At the PBEsol level, neutral H at an interstitial site (H_i) in K2RuBr6 (space group C2/m) (36-atom cell, from the pure elements) shows an E_form of 0.03 eV.

At the PET-OMat-S (machine-learned potential) level, a neutral H interstitial in In3GaN4 (space group I-42m) (32-atom cell, from the pure elements) shows an E_form of 0.63 eV.

At the HSE06 level, a neutral missing Te atom (VTe) (4-fold site) in Pd3Te4 (space group C2/m) (28-atom cell, Pd-rich) (remark: doubtful: it includes the strain energy of another functional's geometry) shows an E_form of 0.03 eV.

At the LDA level, a neutral missing P atom (VP) (site 1 of 2) in ordered Sn0.5Ge0.5InP2 (space group Fmm2) (32-atom cell, from the pure elements) (remark: doubtful: it includes the strain energy of another functional's geometry) shows an E_form of 0.40 eV.

According to PBEsol, a neutral S vacancy (site 2 of 2) in HgZn5S4Te2 (space group R3) (24-atom cell, from the pure elements) has an E_form of 2.69 eV.

According to HSE06, a neutral H interstitial in ZrTiTa2Si8 (space group Amm2) (36-atom cell, from the pure elements) (remark: doubtful: it includes the strain energy of another functional's geometry) has an E_form of 1.31 eV.

According to r2SCAN, a neutral Pt vacancy in Hf5Pt3 (space group P63/mcm) (32-atom cell, Pt-rich) has an E_form of 4.54 eV.

According to r2SCAN, a neutral N vacancy (5-fold site) in Ba2VN3 (space group Cmcm) (36-atom cell, from the pure elements) has an E_form of 2.67 eV.

According to r2SCAN, a neutral missing Ti atom (VTi) (site 3 of 3) in NbTi5O12 (space group C2/m) (36-atom cell, from the pure elements) has an E_form of 10.26 eV.

At the PBEsol level, a neutral missing Sc atom (VSc) (site 3 of 3) in LaSc3Zn4 (space group P4/mmm) (32-atom cell, from the pure elements) shows an E_form of 2.19 eV.

At the SOGGA11 level, neutral O at an interstitial site (O_i) in Ca2Pt3Zn (space group R-3m) (24-atom cell, from the pure elements) (remark: doubtful: it includes the strain energy of another functional's geometry) shows an E_form of -0.12 eV.

At the SOGGA11 level, a neutral Ru vacancy (3-fold site) in TaRuB (space group Pmma) (36-atom cell, from the pure elements) (remark: doubtful: it includes the strain energy of another functional's geometry) shows an E_form of 1.58 eV.